Simulation summary

compound & symmetry & case & method & remark & activation energy for Mo-vacancy-mediated diffusion at equilibrium under Mo-rich conditions, referenced to the most stable site [eV] & N-rich equilibrium activation enthalpy of diffusion via V_Mo, with its most stable site as the zero of energy [eV] \\
\hline
MoN & Pnma & Na impurity, rich limits set by the pure elements or spontaneous vacancies, ignoring other compounds & optB86b-vdW on r2SCAN geometries & the same calculation in r2SCAN missed its lab check; the perfect host can distort, which makes this less sure; this route is in doubt & 3.79 & 2.72 \\